First-principles data

Br-terminated Si(001)-(2×1), reaction H(g) + Br* → HBr(g) (abstraction by a radical) at a surface Si atom, in-plane supercell area 2.36 nm² | r2SCAN+rVV10 (remark: this method missed its lab check on barriers) | E_a from the adsorbed state 0.08 eV | TS energy vs. separated reactants -0.01 eV | reverse reaction barrier relative to the adsorbed product state 0.62 eV | energetic span δE, max(E_j − E_i) with state j after state i, desorption included 0.27 eV
clean GaN(10-10), strained by +3.0% in its plane, reaction NH3(g) → NH2* + H* (dissociative adsorption; NH2 goes to the Ga atom and H to the N atom) at two bonded surface atoms (bare Ga and bare N), 1.40 nm² cell | r2SCAN+rVV10 (remark: this method missed its lab check on barriers) | E_a from the adsorbed state 0.77 eV | TS energy vs. separated reactants -0.80 eV | reverse barrier 1.14 eV